DFT results

ZrIrAs in P63mc, (0001) surface | r²SCAN | E_surf 1.48 J/m^2
Mg14SiTe16 in Cmm2 | r²SCAN+rVV10 | total magnetic moment per atom 0.00 Bohr magnetons per atom
AlGaRe2Si2 in Pmma | HSE06 | calculated energy band gap 0.87 eV
AlFePt2 in I4/mmm, (112) slab | RPBE (remark: on (112), next to Fe) | dissociative adsorption barrier of gas-phase H2 (RPBE) 0.45 eV | H2 dissociation TS energy (RPBE) 0.45 eV
AlNO3ReZn in P-4m2 | r²SCAN | elastic shear modulus 103 GPa | Young's modulus of elasticity 269 GPa
BaN2Ti in P2_1/c | r²SCAN | formation enthalpy -1.51 eV atom⁻¹
CsRh40Te8 in P4/mmm | r²SCAN+rVV10 | total magnetic moment per atom 0.00 Bohr magnetons per atom
Li6NaO20RbSi8 in P2/m | r²SCAN+rVV10 | area-weighted mean surface energy from the Wulff construction 0.66 J/m^2 | fractional area of the dominant set of symmetry-equivalent faces on the Wulff polyhedron 63 % | flatness of the equilibrium crystal habit 3.62 | Wulff shape elongation 1.07 | degree of sphericity of the equilibrium crystal habit 0.68 | 5 nm particle formation energy -2.724 eV atom⁻¹
Ru2Si2Th in I4/mmm | r²SCAN | cell volume per atom 17.2 A^3/atom
Co8Ga4GeSc18Si in P4/mmm | r²SCAN (remark: the magnetic order is undecided) | largest atomic magnetic moment 1.43 μ_B | saturation magnetization 0.17 T | abs(P(E_F)) 61 % | energy by which FM order is favored over the best competing order 1 meV per magnetic atom
AlBe4Co in F-43m | r²SCAN | formation enthalpy -0.33 eV atom⁻¹
Nb3O10Ru2 in Pna2_1, neutral V(O) defect, μ_O at the O-rich limit | r²SCAN | formation energy 4.38 eV
SnGeO3 in R-3 | r²SCAN | cell volume per atom 15.4 A^3/atom
AgIS2W in P2/c | r²SCAN+rVV10 | calculated energy band gap 1.33 eV
AsNb in Pmmn | r²SCAN | crystal density 8.00 g/cc | energy above the lowest-energy combination of other phases 42 meV/atom | cohesion energy 5.40 eV atom⁻¹ | electronic DOS g(E_F) 0.28 per eV per atom; vs experiment: AsNb (tetragonal, I41md): density = 7.93 g/cm³
FeZn2 in P4/mmm, (111) slab | r²SCAN | E_vac − E_F 4.17 eV
KCaSb in F-43m | r²SCAN+rVV10 | cell volume per atom 38.5 A^3/atom
BaBi4O15Ti4 in Cm | HSE06 | calculated energy band gap 3.79 eV; vs experiment: BaBi4O15Ti4 (phase not stated): band gap = 3.3 eV (powder)
C7Sc6Ta2 in C2/m | r²SCAN | elastic shear modulus 127 GPa | Young's modulus of elasticity 309 GPa
Rb3BiSe3 in R3m | HSE06 | calculated E_g (direct) 2.25 eV | calculated E_g (with SOC) 2.09 eV
RbZnP in P63/mmc, (11-24) surface | r²SCAN | E_surf 0.43 J/m^2
Ca4I12KNaRb2 in C2/m | r²SCAN+rVV10 | cell volume per atom 44.6 A^3/atom
AsInO3 in R-3 | r²SCAN+rVV10 | total magnetic moment per atom 0.00 Bohr magnetons per atom
AgBa3Cu2F3S3 in Pmmn | r²SCAN | calculated E_g (direct) 1.93 eV | calculated E_g (with SOC) 1.91 eV